evGW0@r²SCAN predicts that Hg substituting for Cd (site 2 of 3) in Cd3Zn2S3Te2 in Cm (1 in 9) has a calculated largest energy gap near the Fermi level of 1.388 eV and a calculated occupied-unoccupied gap of 1.388 eV.